Crystal & Space group & Theory & Remark & B/G & Longitudinal speed of sound [km s⁻¹] & Shear-wave speed c$_{s}$ [km s⁻¹] & Average elastic wave velocity v$_{m}$ [km s⁻¹] & Θ$_{D}$ [K] & Minimum lattice thermal conductivity [W/(m K)] \\
\hline
Ba$_{2}$Mn$_{3}$Sb$_{2}$O$_{2}$ & I4/mmm & r2SCAN meta-GGA & metallic, and in good metals electrons carry most of the heat & 1.49 & 4.15 & 2.47 & 2.73 & 291 & 0.65 \\
V$_{6}$CrRu & Cmmm & r2SCAN meta-GGA & metallic, and in good metals electrons carry most of the heat & 5.03 & 6.21 & 2.46 & 2.79 & 354 & 1.1 \\